DFT results

According to HSE06 at r2SCAN's lattice, a Sc substitutional on Mg complexed with a N substitutional on O in MgO (q = 0, C_4v) has a N–Sc bond length at the defect of 2.000 Å.